Crystal, Case, Theory, min. Al-Ni bond distance [Å], Longest Al-Ni bond distance [Å], Shortest Al-Al bond distance [Å], Longest Al–Al bond length [Å], Aluminum–nitrogen bond distance to the adsorbate [Å]
clean NiAl(110) surface, "surface Al atom (bonded to 6 Ni and 2 Al, and to N of the adsorbate; 0.4 Å above the adsorbate-free surface's top heavy atom; one of 2 alike) beside intact adsorbed Hf(NMe2)4, adsorbed at an areal density of 1.08/nm²", r²SCAN+rVV10, 2.52, 2.84, 2.88, 2.91, 1.99